First-principles data

Ag2FeSnS4 [Fmm2] | DFT-PBEsol | largest local magnetic moment (spin contribution) 2.996 Bohr magnetons
As1 Cu1 In2 Se2 [I-4m2, #119] | HISS | average volume per atom 25.6 Å3/atom